First-principles data

crystal	case	functional	change in outward dipole moment per cell from the initial surface to the transition state [e Å]	Hirshfeld net atomic charge of the reacting hydrogen in the activated complex [e]	change in the cell's outward dipole (with the products adsorbed, from the surface before the step) [e Å]
clean silicon (001) surface with the 2×1 reconstruction	reaction SiH3Cl(g) → SiH2Cl* + H* (dissociative adsorption) at facing atoms of two dimer rows (bare Si and bare Si), 2.36 nm² cell	r2SCAN+rVV10	0.12	-0.07	0.37